First-principles data

* cubic AgLi<sub>3</sub> (No. 225), neutral antisite Li on the Ag sublattice, 32 atoms/cell: vdW-DF-cx density of states within about 0.4 eV of the Fermi energy 0.382 states/eV per atom
* trigonal SnNbS<sub>4</sub> (No. 156): r2SCAN+D3(BJ) lattice parameter a 3.521 Å, c-axis lattice parameter 11.89 Å
* monoclinic Sn<sub>3</sub>Ge<sub>5</sub>S<sub>4</sub>Se<sub>4</sub> (No. 6), 2D sheet, number of layers: 2: rev-vdW-DF2 (remark: doubtful) EA 4.5 eV
* monoclinic SnZrS<sub>4</sub> (No. 10), 2D sheet, number of layers: 3: r2SCAN+rVV10 ionization potential 6.9 eV